Si substituting for W at the (112)[1-10] symmetric tilt grain boundary in C11b WSi2, one antisite atom per 0.82 nm²; r2SCAN (remark: not checked against measurements; the antisite atom relaxes over 1 Å off that site); segregation energy at the most stable site, relative to a substitutional site in bulk WSi2 (negative = favorable segregation): -2.89 eV
P substituting for W at the coincidence interface of tetragonal WSi2(110) with Si-terminated 3C-SiC(111), solute on an W site, 2.7 Å from the interface, 0.71 nm²/solute, 4:9 matched surface cells, rotated 0.2°, SiC strained by -1.7%/-2.5%; r2SCAN (remark: not checked against measurements; an idealized interface, with no sites tried inside the SiC); solute binding energy relative to a substitutional site in bulk WSi2, negative if bound: -1.59 eV